We ran r²SCAN on the F<sub>O</sub>-Al<sub>Sc</sub> complex in cubic scandium oxide in Ia-3 (+1 charge state, on the 6-fold coordinated Sc site (Sc–O = 2.12 Å)) and found that its average Bader charge of 2 O atoms 2.0 Å from the defect center is -1.47 e, its average Bader charge of 2 O atoms 2.3 Å from the defect center is -1.47 e, its average Bader charge of 2 Sc atoms 2.6 Å from the defect center is 2.08 e, its net Bader charge of one oxygen atom located 3.0 Å from the centre of the defect is -1.48 e, its net Bader charge of one scandium atom located 3.0 Å from the centre of the defect is 2.07 e and its net Bader charge of one oxygen atom located 3.2 Å from the centre of the defect is -1.38 e.
When Be on Ga's site next to a vacancy of O in β-Ga2O3 in C2/m (charge +1, on the O site with 3 Ga at 1.84 to 1.94 Å and the Ga site with 4 O at 1.84 to 1.87 Å) is calculated with r²SCAN, the average Bader charge of 2 O atoms 3.8 Å from the defect center is -1.30 e, the net Bader charge of one oxygen atom located 3.9 Å from the centre of the defect is -1.31 e, the average Bader charge of 2 O atoms 4.0 Å from the defect center is -1.30 e and the average Bader charge of 2 O atoms 4.9 Å from the defect center is -1.31 e.